crystal & symmetry & system & method & principal component of A(¹⁴N) with the smallest absolute value [MHz] & principal component of A(¹⁴N) with the second-largest magnitude [MHz] & largest-magnitude principal component of the nitrogen-14 hyperfine interaction [MHz] & core polarisation term of the ¹⁴N isotropic HFCC [MHz] \\
\hline
hexagonal BN & - & pair made of interstitial hydrogen and a vacant boron site, at the measured lattice, charge -1, spin 1/2, about C2v symmetry, nucleus: N with 1 H at 1.02 Å and 2 B at 1.40 Å, 2.7 Å from the atom with the most spin & hybrid DFT (HSE06) & -5.83 & -6.55 & -6.90 & 0.21 \\
β-Si3N4 & P63/m & interstitial platinum, charge +1, spin 1/2, about Ci symmetry, nucleus: N with 3 Si at 1.77 Å and 1 Pt at 2.40 Å, 2.4 Å from the atom with the most spin, mean of 4 alike & hybrid DFT (HSE06) & 13.7 & 13.8 & 26.1 & -3.69 \\
Si2N2O & Cmc21 & vacancy of O next to a vacancy of Si, charge -3, spin 1/2, about C1 symmetry, nucleus: N with 3 Si at 1.72 to 1.76 Å, 1.76 Å from the atom with the most spin & hybrid DFT (HSE06) & 26.0 & 26.4 & 39.6 & -3.86 \\
AlN & - & substitutional carbon impurity at the nitrogen site, charge 0, spin 1/2, about Cs symmetry, nucleus: N with 4 Al at 1.89 to 1.92 Å, 3.08 Å from the atom with the most spin & hybrid DFT (HSE06) & 4.23 & 4.26 & 14.3 & -3.19 \\
GaN & - & pair made of interstitial fluorine and a vacant gallium site, charge -1, spin 1/2, about C1 symmetry, nucleus: N with 4 Ga at 1.94 to 1.96 Å, 2.92 Å from the atom with the most spin & hybrid DFT (HSE06) & 3.72 & 3.73 & 10.0 & -1.95 \\